[DD-r2SCANH] PdGeS3 (C2/m), Bi substituting for Ge, 1 in 6: theoretical HOMO-LUMO energy gap ΔEHL = 1.087 eV, total spin magnetic moment of the cell = 1 Bohr magnetons, maximum spin magnetic moment on a single atom = 0.258 Bohr magnetons
[r2SCAN+D3(BJ)] tetragonal Sc5AuCu4 (P4/mmm): formation energy from the elements = -0.40 eV atom⁻¹